At the SevenNet-l3i5 (machine-learned potential) level, Cd2Pb3VZn (C2/m, monoclinic) (remark: not the ground state) shows a bulk modulus K of 37 GPa.
According to PET-OMat-S (machine-learned potential), CoIn8Y2 (P4/mmm, tetragonal) has an elastic stiffness constant C44 of 27.73 GPa, a polycrystalline Poisson's ratio ν (Hill average) of 0.291, a polycrystalline longitudinal sound velocity of 3.594 km/s, a polycrystalline transverse sound velocity of 1.950 km/s and an elastic Debye temperature θD of 225.9 K.
At the SevenNet-0 (machine-learned potential) level, LaO4SrV (Fmm2, orthorhombic) shows an energy difference ΔE with respect to the Cmmm phase of -7.25 meV/atom.
At the HSE06 level, CoCrLi2O4 (C2/m, monoclinic) (ε_[001] = +1.5%, uniaxial) shows a maximum local spin moment of 2.822 Bohr magnetons.